First-principles data

compound; space group; system; functional; remark; result
orthorhombic In3B3N4As2; Amm2, no. 38; -; optB88-vdW; doubtful; N(E) within ~0.4 eV of E_F 0.190 states/eV per atom
Ti3MoCo2Si2Ge; Imm2; -; PBEsol; -; "N(E) within ~0.4 eV of E_F 0.575 states/eV per atom; total-energy difference E − E(ordered Pm) 1.664 meV per atom"
tetragonal ScZn4As2; P4_2/mnm, no. 136; -; optPBE-vdW; -; N(E) within ~0.4 eV of E_F 0.472 states/eV per atom
triclinic Co2Ni3Pt5Cu6; P1, no. 1; P1 site ordering, fraction of unlike pairs = 41%; HSE06; -; "N(E) within ~0.4 eV of E_F 0.320 states/eV per atom; spin polarization ratio near the Fermi energy -12.43 %; maximum spin magnetic moment on a single atom 2.413 Bohr magnetons"